Simulation summary

polar o-ZrO₂ with 6.25% of the cations replaced by Ga and 1.56% of the O sites left vacant as compensation, (111) thin film under -1% epitaxial strain, equal biaxial, one Zr₃₀Ga₂O₆₃ SQS supercell, single-domain, Cartesian 1 along the longest lattice vector of the polar cell, 3 along +P with fluorite as the zero of polarization; DFT-LDA (remark: not checked against measurements; the polar phase is strongly distorted); C11: 340 GPa; C22: 404 GPa; C33: 410 GPa; C23: 143 GPa; C13: 139 GPa; C12: 161 GPa
gaseous [MgF2]2, name: magnesium difluoride dimer; B2GP-PLYP-D3(BJ)//ωB97X-D3(BJ); ionisation energy (vertical): 13.00 eV
amorphous In-Ga oxide (In:Ga = 3:1), O atom (bonded to 3 In and 1 Ga; 2.78 Å from the defect) at an O vacancy (charge +2; the missing O was bonded to 4 In; nearest metals In at 2.0 Å, In at 2.2 Å, In at 2.3 Å, In at 3.0 Å and Ga at 3.2 Å); r2SCAN meta-GGA (remark: such values missed their lab check; a learned potential made the glass); ¹⁷O quadrupole coupling constant (C_Q): 4.35 MHz; EFG asymmetry parameter η: 0.71
GaInO₄Zn in P2/m, No. 10, defect pair of tungsten incorporated on the indium sublattice and antisite zinc on the gallium sublattice, Ga and Zn ordered in rows, charge +2, on the In site with 6 O at 2.15 to 2.21 Å, atom: W with 6 O at 1.84 to 2.07 Å, part of the defect; HSE06 ΔSCF on r2SCAN geometries (remark: such values missed their lab check, which had only other elements); W 4f XPS chemical shift vs. W on the Ga site (q = +3): -0.70 eV
NH₃ on W(110); optB88-vdW//rev-vdW-DF2 (remark: the same calculation in rev-vdW-DF2 missed its lab check on binding energies); harmonic free energy of adsorption at 10 Pa and 200 °C: -0.07 eV; harmonic free energy of adsorption at 10 Pa and 300 °C: 0.15 eV; harmonic free energy of adsorption at 10 Pa and 400 °C: 0.37 eV
wurtzite ZnO with Cd on 33.3% of the cation sites, stress-free, one quasi-random Zn32Cd16O48 cell; r2SCAN+rVV10; crystal volume per cation-sublattice site: 25.97 Å³; c/a lattice parameter ratio: 1.596; internal parameter u averaged over the cell: 0.3826
amorphous SiO₂ surface with an OH density of 4.1 nm⁻², reaction O-[C3H9Si]* + Hf(OtBu)4 → O-Hf(OtBu)3* + [C3H9Si]OtBu (Hf(OtBu)4 = tetrakis(tert-butoxo)hafnium) at a full inhibitor layer of (dimethylamino)trimethylsilane (bound by SiMe3(NMe2) + H* → SiC3H9* + C2H7N; 2.8 per nm²), less one molecule per cell,, 10 Pa gas pressure, 1.45 nm² cell; transition-state theory on optB88-vdW//r2SCAN+rVV10 (remark: not checked against measurements; one patch of a glass that a learned potential made; the slab has a lower form; with estimated vibrations); base-10 logarithm of the per-site net rate in s⁻¹ at 150 °C, assuming no competing reactions: -27.3; base-10 logarithm of the per-site net rate in s⁻¹ at 250 °C, assuming no competing reactions: -23.3; base-10 logarithm of the per-site net rate in s⁻¹ at 350 °C, assuming no competing reactions: -20.6
HF attack on a Si(NH₂)₃-CH₂SiH₃ cluster representing SiCN with Si–C bond rupture in aqueous medium, associative pathway, 3 additional explicit waters, etchant concentration 1 mol/L; r2SCAN-D4/SMD//B3LYP-D4 (remark: this method missed its lab check; probably overstates the barrier, as another protonated group would leave first); activation free energy at 25 °C (largest rise from the reactants or any earlier minimum, on or off the pathway): 122.2 kJ mol⁻¹; log10 of the per-bond transition state theory rate in s⁻¹ at 25 °C in 1 M etchant: -8.6
*H₂O → *OH + *H on Al₃Ti(110) (Al-terminated); RPBE//rev-vdW-DF2 (remark: not checked against measurements); ΔE_rxn (species adsorbed separately): -0.69 eV
bare m-HfO₂(-111) surface, C atom (bonded to H, N and C; one of 2 alike) of intact adsorbed pyridine, adsorption density 0.76 nm⁻²; HSE06 ΔSCF on r2SCAN+rVV10 geometries (remark: its lab check passed, but had no case like this); C 1s BE (vs. E_vac of the adsorbate-free surface, one-point calibration to experiment): 291.55 eV
bare tetragonal W2N(001), of the β-Mo2N type, MoO2Cl2 adsorbed, 1.46 nm² cell; optB88-vdW//r2SCAN+rVV10 (remark: not checked against measurements; its electronic state is in doubt; the slab has a lower form); molecular adsorption energy (negative if bound): -6.03 eV
Si(100)-(2×1) with two Cl per dimer, one on each dimer atom, reaction Mo(CO)6 → Mo(CO)5* + CO, supercell area of 1.18 nm²; HSE06-D3(BJ)//r2SCAN+rVV10 with a ωB97M-V cluster correction (remark: not checked against measurements); adsorbed-product state energy with respect to the isolated reactants: 0.58 eV; E(separated products) − E(separated reactants): 0.73 eV; desorption energy of the gaseous by-product: 0.15 eV
the reaction Mo(CH2CHCH2)Cp(CO)* → Mo(CH2CHCH2)(Cp)* + CO* on Mo(110); optB88-vdW//rev-vdW-DF2 (remark: this method puts whole depositions too far uphill); ΔE_rxn (species adsorbed separately): 0.33 eV
freestanding (101)-oriented Hf₀.₅Zr₀.₅O₂ thin film 16 cation layers thick, cut from the ferroelectric orthorhombic Pca2_1 phase, polarization along the c axis, alternating Hf/Zr layers, bare surfaces; r2SCAN+rVV10 (remark: not checked against measurements; unsure, as the film's gap is nearly or fully closed in r2SCAN+rVV10; it may have no barrier to the lower form; only metastable); E_vac(P+ face) − E_vac(P− face): -4.65 eV
H added to a Ga vacancy near the interface of amorphous Al₂O₃ on amorphous InGaZnO₄, at a depth of 2.2 Å in amorphous InGaZnO₄ from interface 1; HSE06 hybrid DFT (remark: one site in one model; the passivant doesn't stay bonded at the defect; its depth differs with its charge); spin-only total magnetic moment of the supercell, charge state +3: 3 Bohr magnetons; shortest bond length of the H atom, to O, charge state +3: 0.962 Å; IAO-based partial atomic charge on H at total charge +3: 0.39 e; maximum on-site spin moment from Hirshfeld partitioning, on O, charge state +3: 0.97 Bohr magnetons
clean Ni(111) surface after uptake of 9.6 S atoms/nm², reaction S(g) → S(surface), cell area 0.62 nm²; RPBE//r2SCAN+rVV10 (remark: r2SCAN+rVV10 missed its lab check; a rebuilt layer, which a real surface needn't reach; its electronic state is in doubt); mean ΔE_rxn from zero up to this coverage: -3.98 eV